DFT results

r2SCAN gives Co2Pd6Ni [Fmmm] (ε_biax = +0.75% in the (001) plane) a longest distance from Pd to its first shell of neighbours of 2.848 Å and a strain normal to the (001) plane of -0.949 %.
HSE06 predicts that AgZn2GaS2Se2 [Cm] has a computed band gap of 1.43 eV.
HSE06+D3 predicts that monofluorosilane [P21/c] has a volume of 13.6 Å³ per atom.
r2SCAN gives P4Te3 [R-3m] a computed band gap of 0.00 eV.
PBEsol gives MoMnIrGe [F-43m] (+2% uniaxial deformation along [001]) (remark: doubtful) a magnetic moment of 0.53 μB per atom.
v2-sregTM predicts that Hf6InBi [Pm-3] (lattice parameters set to Ti6InBi values) has a computed band gap of 0.00 eV.
HSE06 gives ordered Hf0.25Zr0.75Sb0.5As0.5 [P3m1] a shear modulus (Hill average) of 65.01 GPa, a Young's modulus (Hill average) of 164.9 GPa, an elastic constant C11 of 169.6 GPa, an elastic constant C12 of 81.39 GPa, an elastic constant C13 of 93.97 GPa and an elastic constant C33 of 192.7 GPa.
PET-OMat-S (machine-learned potential) predicts that CuFe2Se4 [C2/m] has a volume of 17.3 Å³ per atom.